crystal, symmetry, case, theory, remark, result
Pt7Ag5, "P2/m, #10", "Pd replacing Ag (Pd_Ag) (next to 5 Ag and 7 Pt), substituted fraction x = 1/10", r2SCAN, -, N(E) within ~0.4 eV of EF 0.821 states/eV per atom
V4Ni2Pd, "Cmmm, #65", -, LDA, -, N(E) within ~0.4 eV of EF 1.139 states/eV per atom
MnP-type platinum monosilicide, -, -, r2SCAN+rVV10, -, N(E) within ~0.4 eV of EF 0.237 states/eV per atom
HfTi5AlC3, "R3m, #160", "Nb replacing Hf (Nb_Hf), substituted fraction x = 1/4", r2SCAN+SOC, -, N(E) within ~0.4 eV of EF 0.480 states/eV per atom
RhCu2In, "P4/mmm, #123", "Hg replacing In (Hg_In), substituted fraction x = 1/8", LDA, -, N(E) within ~0.4 eV of EF 0.305 states/eV per atom
Mo2RhPt, "P4/mmm, #123", "neutral Pt-on-Rh antisite defect (Pt_Rh), supercell of 32 atoms", rev-vdW-DF2, -, N(E) within ~0.4 eV of EF 0.780 states/eV per atom
Yb2CdS4, I41/amd, -, r2SCAN, "doubtful: the average over energy may be far from the value at the Fermi level itself, and can even change the other way", N(E) within ~0.4 eV of EF 3.038 states/eV per atom
CaPt4Si2, "P42/mnm, #136", -, PBEsol, -, N(E) within ~0.4 eV of EF 0.414 states/eV per atom
CaCu6O8, "Fm-3m, #225", "neutral Cu vacancy defect (Vac_Cu), supercell of 30 atoms", HSE06, -, N(E) within ~0.4 eV of EF 0.270 states/eV per atom
YbPt2, "Fd-3m, #227", "neutral Pt vacancy defect (Vac_Pt), supercell of 24 atoms", HSE06, doubtful, N(E) within ~0.4 eV of EF 0.508 states/eV per atom
Sc3Ir2Co, "P-3m1, #164", -, HSE06, -, N(E) within ~0.4 eV of EF 0.280 states/eV per atom; spin polarisation of the electronic states near the Fermi level 3.97 %; largest atomic spin magnetic moment 1.608 Bohr magnetons
BaRu2AsP, "I4mm, #107", -, HSE06, -, N(E) within ~0.4 eV of EF 0.246 states/eV per atom
SrMgTiPt2, "I-4m2, #119", "Cd replacing Mg (Cd_Mg), substituted fraction x = 1/5", optB88-vdW, -, N(E) within ~0.4 eV of EF 0.918 states/eV per atom
AgGe2AsP2, Cc, -, r2SCAN, -, "N(E) within ~0.4 eV of EF 0.113 states/eV per atom; E_mix (ref. AgGe2P3 and AgGe2As3, both Cc) 17.05 meV atom⁻¹"
Ti2TaMoSi4, "Pmm2, #25", "neutral Mo vacancy defect (Vac_Mo), supercell of 32 atoms", WC, -, N(E) within ~0.4 eV of EF 0.593 states/eV per atom
L12 PtCu3, -, "Hf replacing Cu (Hf_Cu), substituted fraction x = 1/24", r2SCAN, -, N(E) within ~0.4 eV of EF 0.306 states/eV per atom